Calculated properties

Compound, Space group, Case, Theory, Remark, Result
Zr3SeS, Cmcm, -, PET-MAD-S 1.6 (machine-learned potential), -, compression modulus 76 GPa
cubic ZrV2O7, No. 205, "Fe atom occupying a Zr lattice site, site fraction 1/4", SCAN+rVV10, -, total magnetization of the cell 2.001 μB; maximum local spin moment 1.551 μB
TiAl7, No. 12, "neutral vacancy on the Al sublattice (site 4 of 4), 32-atom supercell", HSE, -, density of states within about 0.4 eV of the Fermi energy 0.413 states/eV per atom
Pd9Au2Ag, No. 123, "neutral N at an interstitial site, 24-atom supercell", r²SCAN, -, density of states within about 0.4 eV of the Fermi energy 0.982 states/eV per atom
Rh5Ni, -, "thin film exposing the (110) face, slab thickness ca. 8 Å, Miller indices {100} in the underlying cubic lattice, Co substitution at the outermost Ni positions", HSE, -, total magnetic moment per atom 1.1 μB per atom
Ag2ZnCl4, No. 82, -, B1WC, -, calculated widest band gap in the vicinity of the Fermi level 3.577 eV; calculated energy gap between occupied and unoccupied states 3.577 eV
Y4Co4Ga, No. 12, -, r²SCAN, -, formation energy per atom -0.2 eV per atom
Ba2MgP2, Cmc21, "(100) surface, 8.9 Å film", WC, -, ionization energy 2.7 eV
TaCo3Al2, No. 123, -, GGA-PBEsol, -, density of states within about 0.4 eV of the Fermi energy 0.577 states/eV per atom
Mg4La6BC, No. 12, -, mBEEF, doubtful: it includes the strain energy of another functional's geometry, enthalpy of mixing ΔH_mix from the Cmmm end members Mg2La3C and Mg2La3B -0.621 meV atom⁻¹
Zr2PtGa2, No. 127, "(100) slab, 16.2 Å thick layer", HSE, -, E_vac − E_F 3.5 eV
Ga3Al4BN8, No. 8, "neutral vacancy on the Al sublattice (site 3 of 3), 32-atom supercell", HSE, "doubtful: the cell, or its vacuum, may be too small for this result", calculated widest band gap in the vicinity of the Fermi level 2.249 eV; calculated energy gap between occupied and unoccupied states 1.586 eV; total magnetization of the cell 1 μB; maximum local spin moment 0.550 μB
NaBaHgBi, F-43m, "neutral Na-on-Ba antisite, 32-atom cell, from the pure elements", MACE-MPA-0 (machine-learned potential), -, ΔE_f 1.2 eV
Rb3LuF6, No. 12, "(010) slab, 6.6 Å thick layer", GGA-PBEsol, -, EA 1.4 eV
MgSnBi2, I-42d, -, GGA-PBEsol, -, compression modulus 33 GPa
MnSb2O6, P-31m, "(11-20) surface, 10.4 Å film", HSE12s, -, ionization energy 7.8 eV